compound	system	functional	local spin population from Voronoi analysis [electrons]
Si-I	palladium–hydrogen defect pair (Pd_Si–H_i), charge 0, spin 1/2, about C1 symmetry, nucleus: Pd with 1 H at 1.66 Å and 4 Si at 2.33 to 2.44 Å, part of the defect, 2.41 Å from the atom with the most spin	PBEsol on HSE06 geometries	0.155